{"compound": "Ga₃AlP₄", "space_group": "P-43m", "system": "Auᵢ, chemically ordered alloy", "method": "HSE06", "nearest-neighbour Au–P distance, charge state +1 [Å]": 2.39, "nearest-neighbour Au–P distance, charge state -1 [Å]": 2.28}
{"compound": "InAl₃P₄", "space_group": "P-43m", "system": "Auᵢ, chemically ordered alloy", "method": "r2SCAN", "nearest-neighbour Au–P distance, charge state +1 [Å]": 2.29, "nearest-neighbour Au–P distance, charge state 0 [Å]": 2.29, "nearest-neighbour Au–P distance, charge state -1 [Å]": 2.30}